Computed values

Compound	Symmetry	System	Functional	Cleavage energy [J/m2]
TaO$_{2}$I	Cmcm	ultrathin sheet, 2-layer stack	r2SCAN+D3(BJ)	0.3
CoAsO$_{4}$	C2/m	ultrathin sheet, 2-layer stack	rVV10	0.4
HfSHBr	R3m	ultrathin sheet, 1L	MACE-MPA-0+D3(BJ) (machine-learned potential)	0.4
Pt4S5Te3	Pm	sheet, 2 layers	rVV10	0.6